Computed values

| crystal | symmetry | method | total magnetic moment per atom [μB per atom] |
|---|---|---|---|
| VO2F (vanadium dioxyfluoride) | P31, trigonal | r2SCAN+U | 0.00 |
| Al2 Li1 O6 Ru1 | R3, rhombohedral | r²SCAN | 0.00 |
| CePtIn | P-62m | PBE | 0.00 |
| 1T-NiTe2 | P-3m1 | PBE | 0.00 |
| Li3AlMo2O6 | C2/m | r2SCAN+U | 0.00 |
| F1 Ga1 O4 S1 | C2/m, monoclinic | r2SCAN+rVV10 | 0.00 |
| Li4Sr3Mn2N6 | C2/m | r²SCAN | 0.00 |
| YOF (yttrium oxyfluoride) | Pca21, orthorhombic | HSE06 | 0.00 |